* rhombohedral Nb3P6TeO24 (space group R3): r2SCAN meta-GGA depth of the opposite-spin VBM below the overall VBM 2.66 eV, spin splitting between the conduction band edges 0.12 eV